First-principles data

According to HSE06, a C atom (bonded to 1 H at 1.10 Å and 3 Si at 1.83 to 1.86 Å; 0.8 Å into the 4H-SiC from the interface) in a stack of SiO2 on (11-20) 4H-SiC (remark: one small model of the interface) has an IAO partial charge on C in the ground state of -1.04 e.